First-principles data

r²SCAN gives Ca1 Mg2 Y2 (Cmcm, orthorhombic) an average net Bader charge per Ca atom of 1.20 e, an average net Bader charge per Y atom of 0.43 e and an average net Bader charge per Mg atom of -1.03 e. r²SCAN predicts that Ir1 Pd2 Pt9 (P4/mmm, tetragonal) has an average net Bader charge per Ir atom of 0.19 e, an average net Bader charge per Pd atom of 0.17 e and an average net Bader charge per Pt atom of -0.06 e. r²SCAN gives Sr2Fe2OSe2F2 (I4/mmm) an average net Bader charge per Sr atom of 1.63 e, an average net Bader charge per Fe atom of 1.14 e, an average net Bader charge per O atom of -1.35 e, an average net Bader charge per Se atom of -1.23 e and an average net Bader charge per F atom of -0.87 e. r2SCAN+rVV10 predicts that As1 Ba4 O1 Sb1 (Cmcm, orthorhombic) has an average net Bader charge per Ba atom of 1.33 e, an average net Bader charge per Sb atom of -1.90 e, an average net Bader charge per As atom of -1.92 e and an average net Bader charge per O atom of -1.48 e. r2SCAN+U predicts that NiPt2F8 (C2/m) has an average net Bader charge per Ni atom of 1.55 e, an average net Bader charge per Pt atom of 1.66 e and an average net Bader charge per F atom of -0.61 e. r²SCAN gives Cu6 Ge1 Mo1 S8 (P6_3mc, hexagonal) an average net Bader charge per Cu atom of 0.55 e, an average net Bader charge per Ge atom of 1.36 e, an average net Bader charge per Mo atom of 1.36 e and an average net Bader charge per S atom of -0.75 e. r2SCAN+rVV10 predicts that Ga1 I3 In1 Li1 (P2_1/m, monoclinic) has an average net Bader charge per Li atom of 0.89 e, an average net Bader charge per In atom of 0.64 e, an average net Bader charge per Ga atom of 0.54 e and an average net Bader charge per I atom of -0.69 e. r²SCAN gives Ba2 F8 La1 (I4/mmm, tetragonal) an average net Bader charge per Ba atom of 1.74 e, an average net Bader charge per La atom of 2.39 e and an average net Bader charge per F atom of -0.73 e.